Calculated properties

With PBEsol, we obtain for neutral antisite Zn on the Hf sublattice (next to 8 Zn) in Hf-Ir-Zn compound Hf4IrZn3 (space group Pmmm, no. 47) (32-atom supercell) a N(E) within ~0.4 eV of E_F of 0.543 states/eV per atom. Calculations on a neutral vacant Pt site (site 3 of 4) in Zr-Mn-Pt compound Zr2MnPt9 (space group P4/mmm, no. 123) (24-atom supercell) with r2SCAN+rVV10 yield a N(E) within ~0.4 eV of E_F of 0.512 states/eV per atom, a spin polarization around the Fermi energy of 9.09 %, a cell spin magnetic moment of 9.81 Bohr magnetons and a maximum local spin moment of 4.301 Bohr magnetons. With PBEsol, we obtain for a neutral vacant P site in zirconium iron phosphide ZrFe4P2 (space group P4_2/mnm, no. 136) (28-atom supercell) a N(E) within ~0.4 eV of E_F of 1.061 states/eV per atom, a spin polarization around the Fermi energy of 0.83 %, a cell spin magnetic moment of 8.79 Bohr magnetons and a maximum local spin moment of 1.677 Bohr magnetons. With r2SCAN+SOC, we obtain for a neutral vacant O site (4-fold site) in sodium uranium oxide NaUO4 (space group R-3m, no. 166) (24-atom supercell) (remark: doubtful) a N(E) within ~0.4 eV of E_F of 0.458 states/eV per atom. With BLYP, we obtain for a neutral vacant Ni site (next to 8 Al and 6 Ni) in Ni-Cu-Al compound Ni3CuAl2 (space group P4/mmm, no. 123) (24-atom supercell) (remark: doubtful: the average over energy may be far from the value at the Fermi level itself, and can even change the other way) a N(E) within ~0.4 eV of E_F of 0.452 states/eV per atom. With PBEsol, we obtain for Si-site Ga in zirconium cobalt silicide ZrCoSi (space group Pnma, no. 62) (1/8 substitution) a N(E) within ~0.4 eV of E_F of 0.711 states/eV per atom. With PBEsol, we obtain for Ga-site Zn in Ca-Ag-In-Ga compound Ca4Ag2InGa (space group R-3m, no. 166) (1/4 substitution) a N(E) within ~0.4 eV of E_F of 0.632 states/eV per atom. Calculations on Nb-site Cd (12-fold site) in niobium telluride Nb5Te4 (space group I4/m, no. 87) (1/15 substitution) with r2SCAN+SOC yield a N(E) within ~0.4 eV of E_F of 0.650 states/eV per atom. Calculations on the Sc-Hf-Cu-Ga compound ScHfCuGa (space group F-43m, no. 216) with r2SCAN (remark: doubtful) yield a N(E) within ~0.4 eV of E_F of 0.569 states/eV per atom. With rVV10, we obtain for neutral antisite Ti on the Mo sublattice (site 3 of 3) in Mo3 S6 Se2 Ti1 (space group Pm, no. 6) (24-atom supercell) a N(E) within ~0.4 eV of E_F of 0.602 states/eV per atom. With PBEsol, we obtain for Hf-site Mo in ordered Hf0.5Zr0.5V2 (space group F-43m, no. 216) (1/4 substitution) a N(E) within ~0.4 eV of E_F of 1.646 states/eV per atom. Calculations on a neutral Sn-on-Ga antisite in ZnGaSnSb3 (space group Imm2) (30-atom cell) with PBEsol (remark: doubtful) yield a N(E) within ~0.4 eV of E_F of 0.156 states/eV per atom. Calculations on a neutral vacant Ga site (next to 8 Ga and 4 Sc) in Sc-Hf-Ga compound ScHfGa6 (space group P4/mmm, no. 123) (32-atom supercell) with r2SCAN yield a N(E) within ~0.4 eV of E_F of 0.316 states/eV per atom. With optB88-vdW, we obtain for Mo3 Nb1 S6 Se2 (space group Pm, no. 6) a N(E) within ~0.4 eV of E_F of 0.331 states/eV per atom. Calculations on a neutral vacant Ru site (next to 4 Al, 1 Nb and 3 Ti) in Ti-Nb-Ru-Al compound Ti2NbRu6Al3 (space group C2/m, no. 12) (24-atom supercell) with PBEsol yield a N(E) within ~0.4 eV of E_F of 0.645 states/eV per atom. With LDA, we obtain for a neutral vacant Ru site in strontium ruthenium iron germanide SrRuFeGe2 (space group I-4m2, no. 119) (25-atom supercell) a N(E) within ~0.4 eV of E_F of 0.795 states/eV per atom, a spin polarization around the Fermi energy of -44.69 %, a cell spin magnetic moment of 9.38 Bohr magnetons and a maximum local spin moment of 1.968 Bohr magnetons.